Calculated properties

Crystal	Case	Theory	Remark	Result
the aqueous oxidation of the Si-Si bond of SiH(SiH3)F-SiH3 (a cluster model of silicon) by HO2⁻	3 further explicit waters, etchant at 1 mol/L, an alternative to the lowest path found, multistep oxidation	DLPNO-CCSD(T)/CBS//B3LYP-D4 plus ωB97M-V/SMD solvation	this method missed its lab check; rough, as a constrained structure stands in for a saddle	activation free energy at 25 °C (largest rise from the reactants or any earlier minimum) 33.6 kJ mol⁻¹
single H substituting for one O in amorphous In–Mg oxide of composition In:Mg = 5:1	-	HSE06 (relaxed in HSE06)	a learned potential made the glass; not checked against measurements; only 6 of 12 sites gave a value; leaves out levels buried in the valence band; some of its traps are shallow in r2SCAN, and may ionise in a larger cell	σ$_{sites}$ of the occupied KS defect level, charge -1 0.36 eV
the transition state of the gas-phase protolysis Ta(CH3O)2(OH)3 + H2O → Ta(CH3O)(OH)4 + CH3OH	singlet path	ωB97X-D3(BJ)	-	length of the Ta-O bond being cleaved 2.18 Å; breaking-bond Ta-O MBO 0.54; length of the H-O bond being cleaved 1.22 Å; breaking-bond H-O MBO 0.49; r(Ta–O) for the bond being formed 2.20 Å; Mayer's bond order for the nascent tantalum-oxygen bond 0.57
HfO2/SiO2 on Si(001)	Si atom (bonded to 3 Si at 2.31 to 2.33 Å and 1 Sb at 2.54 Å; bonded to the added Sb; 2.1 Å into the Si from the Si/SiO2 interface at the channel's upper face) at a Si dangling bond (backed by two Si and one O) with Sb in place of the Si (charge 0; 0.3 Å into the Si from the Si/SiO2 interface at the channel's upper face) in a stack	r²SCAN ΔSCF on HSE06 geometries	atoms' shifts narrowly missed their lab check; one small model of the interface; the frozen core made Si's shifts 12% too large in test molecules	change in the same atom's Si 2p binding energy on introducing the defect 0.08 eV